DFT results

## Cu2HgGeSe2Te2 [Fmm2, #42]
HSE12 results
remark: doubtful
computed Eg^dir: 0.574 eV

## Cu2HgGeS3Se [Cm], (010) surface, 11.7 Å film
HISS results
computed Eg^dir: 2.081 eV

## In2Te3 (indium(III) telluride) [C2/m, #12]
HSE06+D3 results
computed Eg^dir: 1.495 eV
observed: In2Te3 (F-43m): smallest direct gap 1.14 eV (298 K)

## HfSnPtSe6 [R3], sheet, 2 layers
HSE06+D3(BJ) results
computed Eg^dir: 1.965 eV
hole effective mass mh* harmonically averaged over directions: 0.353 mₑ

## (11-20)-oriented FrLuS2 surface [R-3m, #166], 7.9 Å film
sX-LDA results
computed Eg^dir: 2.590 eV

## (010)-oriented ordered Ge0.75Si0.25 surface [Pmm2, #25], 13.0 Å film, hydrogen-capped
DFT-PBEsol results
computed Eg^dir: 0.330 eV

## (100)-oriented Ba2CdSb2 surface [Cmc21, #36], 7.3 Å film
HSEsol results
computed Eg^dir: 0.896 eV

## MgPbSnSe3 [P3m1], (11-20) surface, 8.3 Å film
DFT-PBEsol results
computed Eg^dir: 1.347 eV

## SrTl2O2 [R-3m, #166]
LDA (VWN) results
computed Eg^dir: 1.616 eV

## (100)-oriented InGa3Al2As6 surface [C2, #5], 18.2 Å film
hybrid DFT (HSE06) results
computed Eg^dir: 1.537 eV

## GaO [Immm], (100) surface, 9.8 Å film
HISS results
computed Eg^dir: 2.444 eV

## (001)-oriented K2TiBr4I2 surface [C2/m, #12], 12.5 Å film
hybrid DFT (HSE06) results
computed Eg^dir: 2.438 eV

## (100)-oriented ordered Si0.5Ge0.25Sn0.25 surface [Fmm2, #42], 12.1 Å film, hydrogen-capped
hybrid DFT (HSE06) results
computed Eg^dir: 1.552 eV

## (010)-oriented Mg2Zn2Se3Te surface [Cm, #8], 6.3 Å film
HISS results
computed Eg^dir: 3.517 eV

## (100)-oriented Pb2CdS3 surface [Immm, #71], 8.0 Å film
HSE06@PBE results
computed Eg^dir: 2.405 eV

## TiMnPtAl [F-43m, #216]
hybrid DFT (HSE06) results
computed Eg^dir: 1.729 eV
hole effective mass mh* harmonically averaged over directions: 0.502 mₑ

## (10-10)-oriented NiAs-type barium oxide surface, 9.7 Å film
DFT (r2SCAN) results
computed Eg^dir: 1.240 eV
observed: bulk BaO (NaCl type, Fm-3m): smallest direct gap 3.98 eV (single crystal, 2 K, direct gap at X point)

## CsGaBr4 [Pnma]
TASK results
computed Eg^dir: 5.179 eV

## CsZnBr3 [C2/m, #12]
HSEsol results
computed Eg^dir: 4.922 eV

## Mg3Pb4Se7 [C2/m], (100) surface, 8.3 Å film
hybrid DFT (HSE06) results
computed Eg^dir: 1.404 eV

## SrAgBi [F-43m], (110) surface, 12.5 Å film
hybrid DFT (HSE06) results
computed Eg^dir: 0.401 eV

## SrHOCl [P63mc], (11-20) surface, 8.2 Å film
HISS results
computed Eg^dir: 6.496 eV

## YTlGeBr6 [P312, #149]
DFT (LDA) results
computed Eg^dir: 3.302 eV

## (001)-oriented Cd3O2Cl2 surface [P21/c, #14], 6.0 Å film
DFT-PBEsol results
computed Eg^dir: 1.714 eV